ordered Cd₀.₅Zn₀.₅Se₀.₅Te₀.₅ in #160 by PBEsol (remark: without LO-TO splitting) -> top optical phonon 207 cm⁻¹
GeSi₂ in #119, +1% uniaxial strain along [001] by Tersoff (force field) -> energy relative to the unstrained cell 0.662 meV/atom, uniaxial stress, positive in tension 1.024 GPa